DFT results

formula & space group & case & functional & result \\
\hline
La$_2$AgZnSb$_4$ & No. 115 & under biaxial strain of -2% in the (001) plane & RPBE & density of states within about 0.2 eV of the Fermi level 0.220 states/eV per atom; energy relative to the unstrained cell 7.091 meV/atom; mean in-plane stress, positive in tension -2.075 GPa \\
BaCaHf2O6 & Pm & - & DFT-PBEsol & mean distance from the Hf site to its 6 nearest neighbours 2.066 Å \\
Pd$_4$Cu$_5$Sn$_3$ & No. 156 & using the Ni$_4$Cu$_5$Sn$_3$ cell parameters & DFT (r2SCAN) & calculated band gap 0.00 eV \\
VNbC2 & Fd-3m & - & DFT (r2SCAN) & density of states within about 0.4 eV of the Fermi level 0.446 states/eV per atom \\
Sc2AlGaO6 & R3 & - & DFT (LDA) & calculated band gap 4.31 eV \\
tungsten trisulfide (WS$_3$) & No. 221 & - & DFT-PBEsol & density of states within about 0.2 eV of the Fermi level 0.624 states/eV per atom; mean Fermi velocity 5.484 10⁵ m/s \\
CaSrTi$_2$O$_6$ & No. 99 & - & DFT-PBEsol & calculated smallest direct gap 2.438 eV \\
CaSnO$_2$ & - & 2D form, strained +1.6% along both in-plane axes & DFT-PBE & ionization energy 3.86 eV \\